DFT results

formula  symmetry  method  slope of Eg versus pressure [meV/GPa]  calculated derivative of the band gap with respect to ln V [eV]  calculated dE_g^dir/d ln V [eV]  d ln M/d ln V  bulk modulus B [GPa]
SrCo(SO4)2  R-3, rhombohedral  r2SCAN+U  -0.2  0.02  0.01  -0.01  65.8